Computed values

rhombohedral CaMgC₂N₄ (space group R-3m, no. 166) | HSE06 | electron band mass: 0.76 mₑ
AgAu4PdSn2 (space group Pm), Pm order with 67% unlike pairs | PBEsol | V/N: 18.1 Å3/atom
hexagonal Ba₆AlSbP (space group P-6, no. 174) | r²SCAN | V/N: 40.3 Å3/atom
monoclinic Sc₅SiSeS₃ (space group Cm, no. 8), -3.6% biaxial strain in the (010) plane | HSE06 | V/N: 17.5 Å3/atom